Q: What does DFT-r2SCAN give for PdCd2Cu2Au2 (Pm) (m/n superlattice, m = 2, n = 2)?
A: The average nearest-neighbor distance around Cu (CN = 8) is 2.664 Å and the average nearest-neighbor distance around Cd (CN = 8) is 2.853 Å.